PBE+U predicts that the (0001) surface plane of InCu3O2 (space group R-3m, no. 166) (thickness t = 13.1 Å) has an ionization energy of 4.5 eV.
DFT (r2SCAN) predicts that the (100) surface of HfSiTe (space group P4/nmm) (5.5 Å film) has an ionization energy of 4.4 eV.